Computed values

compound & symmetry & method & mean distance from the Y site to its first shell of neighbours [Å] \\
\hline
yttrium orthoaluminate & No. 8 & DFT (PBE) & 2.272 \\